| Compound | Space group | System | Functional | Remark | Static relative permittivity | experimental value |
|---|---|---|---|---|---|---|
| hexagonal LaLuO3 | P-6m2 | - | GGA-PBEsol | - | 14.0 | LaLuO3 (perovskite, Pnma): static permittivity = 22 (single crystal) |
| trigonal Ba2H6Mg | P-3m1 | - | r²SCAN | - | 13.7 | - |
| monoclinic AlNaS2 | C2 | - | GGA-PBEsol | - | 4.4 | - |
| orthorhombic Br5FrK4 | Immm | +2.4% uniaxial strain along [010] | r²SCAN | - | 7.0 | - |
| hexagonal RbScTe2 | P63/mmc | - | GGA-PBEsol | doubtful | 16.2 | - |
| C-type Lu2O7Si2 | - | -1.5% biaxial strain in the (100) plane | GGA-PBEsol | - | 9.0 | - |
| rhombohedral Mg2O8P2Sr | R-3 | - | GGA-PBEsol | - | 13.1 | - |
| SrCaSe6 | P-4 | on the lattice of SrCaS6 | GGA-PBEsol | doubtful | 25.8 | - |
| tetragonal C2CuNa | P4/mmm | - | GGA-PBEsol | doubtful | 6.9 | - |
| half-Heusler BiRhZr | - | +1% biaxial strain in the (001) plane | GGA-PBEsol | doubtful | 26.0 | - |
| rhombohedral I6SrTh | R-3 | - | GGA-PBEsol | - | 8.5 | - |
| cubic IrMgTlZr | F-43m | - | GGA-PBEsol | doubtful | 38.9 | - |